First-principles data

We ran HISS on a C_i[0] center in Mg3AgCu2 (space group P4/mmm) (24-atom host supercell) and found that its density of states within about 0.4 eV of the Fermi energy is 0.241 states/eV per atom.
We ran LDA on Mn2B (space group I4/mcm) and found that its density of states within about 0.4 eV of the Fermi energy is 0.979 states/eV per atom.